First-principles data

crystal, system, method, remark, ⁷¹Ga quadrupole coupling constant (C_Q) [MHz]
underdense amorphous InGaZnO₄ of density 5.53 g/cm³, "Ga atom (bonded to 4 O at 1.83 to 1.87 Å), sample 8, generated by quenching, no defect introduced", r²SCAN with semicore states, such values missed their lab check; a learned potential made the glass, -15.7